orthorhombic HfPd₄Pt₃ (Immm, No. 71) by DFT-r2SCAN -> free-carrier plasma frequency 4.06 eV, root-mean-square Fermi velocity 3.80 ×10⁵ m/s, resistivity–mean free path product (ρλ) 13.4 ×10⁻¹⁶ Ω m², plasma frequency along the direction where it is lowest 3.20 eV, maximum plasma energy ħω_p 4.52 eV, ρλ along the most favorable axis 10.3 ×10⁻¹⁶ Ω m²
orthorhombic Y₃Cu₂Si₃ (Cmcm, No. 63) by DFT-r2SCAN -> free-carrier plasma frequency 2.40 eV, root-mean-square Fermi velocity 2.79 ×10⁵ m/s, resistivity–mean free path product (ρλ) 26.6 ×10⁻¹⁶ Ω m², plasma frequency along the direction where it is lowest 1.85 eV, maximum plasma energy ħω_p 2.73 eV, ρλ along the most favorable axis 22.2 ×10⁻¹⁶ Ω m²